Simulation summary

Sr$_{3}$SbBr$_{3}$ [Pm$\bar{3}$m] by derived from AMSET without the carriers' screening of phonons (r2SCAN's bands fitted to HSE06's, with spin-orbit coupling), and from the phonons' Boltzmann equation (r2SCAN+rVV10) => peak p-type ZT at 600 K with the lattice thermal conductivity scaled from 300 K 0.176
Y(OH)S [P2$_{1}$/m] by r²SCAN => theoretical electronic band gap 3.0 eV